Calculated properties

crystal	system	functional	remark	log10 of the reaction rate per free site in s⁻¹ from the gas phase at 1 Torr and 25 °C	log10 of the reaction rate per free site in s⁻¹ from the gas phase at 1 Torr and 250 °C	log10 of the reaction rate per free site in s⁻¹ from the gas phase at 1 Torr and 600 °C	base-10 logarithm of the first-order rate constant in s⁻¹ for reaction of the adsorbed reactant at 25 °C	base-10 logarithm of the first-order rate constant in s⁻¹ for reaction of the adsorbed reactant at 250 °C	base-10 logarithm of the first-order rate constant in s⁻¹ for reaction of the adsorbed reactant at 600 °C
amorphous SiO2 surface with a coverage of 4.1 OH/nm²	etch step (*O)SiF3 + H2S(g) → *OH + SiF3(SH)(g) (H2S breaking the last Si-O back bond; once the site has reacted with 2 HF), surface Si with pre-reaction bonds to F of 1.56, 1.57 and 1.57 Å and to O of 1.60 Å, of which the 1.60 Å one breaks, lateral cell area 1.45 nm²	transition-state theory on HSE06-D3(BJ)//r2SCAN+rVV10 with a CCSD(T) cluster correction	r2SCAN+rVV10 missed its lab check on barriers; one patch of a glass that a learned potential made; one site of one small amorphous model; the surface is metastable, as it has a lower form	-22.5	-12.1	-6.4	-18.9	-6.0	0.9